Computed values

According to PET-OMat-S (machine-learned potential), a tin dopant on a manganese site (Sn_Mn) (next to 8 Mn) in Mn3Si in Fm-3m, no. 225 (site fraction 1/24) has an energy of substitution of 2.52 eV.

At the GGA-PBEsol level, a lithium dopant on a gold site (Li_Au) in Nb3Au2 in I4/mmm, no. 139 (site fraction 1/10) shows an energy of substitution of 0.54 eV.

At the r2SCAN+D3(BJ) level, a lead dopant on a gallium site (Pb_Ga) (site 4 of 4) in ordered GaSe0.25S0.75 in C2/m, no. 12 (site fraction 1/24) shows an energy of substitution of 2.12 eV.

According to r²SCAN, Nb substituting for Si in BaSi2 in P4332 (1 in 16) has an energy of substitution of 1.83 eV.

According to r²SCAN, a carbon dopant on a nitrogen site (C_N) (site 1 of 6) in ordered SnGe0.5Si1.5N4 in Cm, no. 8 (site fraction 1/16) has an energy of substitution of 3.28 eV.

At the r²SCAN level, a cadmium dopant on an indium site (Cd_In) in Pt9ZnIn2 in P4/mmm, no. 123 (site fraction 1/4) shows an energy of substitution of 0.78 eV.

At the mBEEF level, an arsenic dopant on a phosphorus site (As_P) (site 2 of 7) in TaNbMo5P7 in P3m1, no. 156 (site fraction 1/21) (remark: doubtful: it includes the strain energy of another functional's geometry) shows an energy of substitution of 0.65 eV.

According to r²SCAN, a manganese dopant on a tantalum site (Mn_Ta) in wolframite-type ScTaO4 (site fraction 1/8) has an energy of substitution of 6.53 eV.

According to SOGGA, a magnesium dopant on a nickel site (Mg_Ni) in ZrNi2Si2 in I4/mmm, no. 139 (site fraction 1/10) has an energy of substitution of 1.95 eV.

At the vdW-DF2 level, an indium dopant on a germanium site (In_Ge) (next to 4 Sn) in Sn5Ge7 in P3, no. 143 (site fraction 1/21) (remark: doubtful: it includes the strain energy of another functional's geometry) shows an energy of substitution of 0.37 eV.

According to PET-OMat-S (machine-learned potential), a lithium dopant on a gold site (Li_Au) in BaAuCu in P-6m2, no. 187 (site fraction 1/8) has an energy of substitution of 1.27 eV.

According to r2SCAN+D3(BJ), I substituting for Se in P2Se in P21/m (1 in 8) has an energy of substitution of 0.70 eV.

At the GGA-PBEsol level, a gallium dopant on a germanium site (Ga_Ge) in Y5Ge3 in P63/mcm, no. 193 (site fraction 1/12) shows an energy of substitution of 0.91 eV.

According to r²SCAN, Si substituting for Ge in TiGeN2O in Cc (1 in 6) has an energy of substitution of -2.84 eV.

According to r2SCAN+SOC, a strontium dopant on an yttrium site (Sr_Y) in YRhAu2 in P4/mmm, no. 123 (site fraction 1/8) (remark: doubtful) has an energy of substitution of 1.62 eV.

At the HSE level, an aluminum dopant on a germanium site (Al_Ge) (site 9 of 13) in ordered Ge0.8125Si0.1875 in R3m, no. 160 (site fraction 1/39) (remark: doubtful) shows an energy of substitution of 0.49 eV.

At the r2SCAN+D3(BJ) level, Se substituting for O in RaPdO2 in Cmcm (1 in 16) (remark: doubtful: it includes the strain energy of another functional's geometry) shows an energy of substitution of 1.82 eV.

According to HSE, Ru substituting for Sn in stannite Cu2HgSnSe4 in I-42m (1 in 5) (remark: doubtful: it includes the strain energy of another functional's geometry) has an energy of substitution of 1.47 eV.

At the GGA-PBEsol level, Cr substituting for V in Ta2Nb3VC3 in P3m1 (1 in 4) shows an energy of substitution of 0.74 eV.

According to r2SCAN+D3(BJ), a selenium dopant on an arsenic site (Se_As) (next to 4 In) in ordered In0.75Al0.25P0.75As0.25 in R3m, no. 160 (site fraction 1/6) has an energy of substitution of 0.46 eV.

According to GGA-PBEsol, an aluminum dopant on a cobalt site (Al_Co) in WCo in P63/mmc, no. 194 (site fraction 1/18) has an energy of substitution of -0.08 eV.

At the r2SCAN+SOC level, a zinc dopant on a gold site (Zn_Au) (site 1 of 2) in BaLaAu4 in I-4m2, no. 119 (site fraction 1/20) (remark: doubtful: it includes the strain energy of another functional's geometry) shows an energy of substitution of 0.24 eV.

At the DFT-LDA level, an arsenic dopant on a phosphorus site (As_P) in ordered AlP0.2Sb0.8 in Cm, no. 8 (site fraction 1/5) (remark: doubtful: it includes the strain energy of another functional's geometry) shows an energy of substitution of 0.13 eV.

At the BLYP level, Mn substituting for Cu in Ni2CuAl3 in P4/mmm (1 in 4) (remark: doubtful: it includes the strain energy of another functional's geometry) shows an energy of substitution of -0.15 eV.